{"compound": "NbCuGeSi", "space_group": "P4/nmm", "method": "r²SCAN", "resistivity times mean free path along worst axis [×10⁻¹⁶ Ω m²]": 45.0}